Calculated properties

At the DFT-LDA level, HgCdSTe (space group P3m1) (on the lattice of HgZnSTe) (remark: without LO-TO splitting) shows a top optical phonon of 308 cm-1.